Simulation summary

Calculations on the [ReO₄]⁻ anion in water (tetrahedral, singlet) with B3LYP-D4/C-PCM with no outer waters yield a rhenium–oxo bond distance of 1.738 Å.